{"formula": "LaCu2O4", "sg": "C2/c, #15", "xc": "DFT-HSE06", "remark": "the magnetic order is undecided", "net magnetic moment [μB/atom]": 0.00}
{"formula": "Ta6ReCo6", "sg": "R-3m", "xc": "DFT-r2SCAN", "net magnetic moment [μB/atom]": 0.00}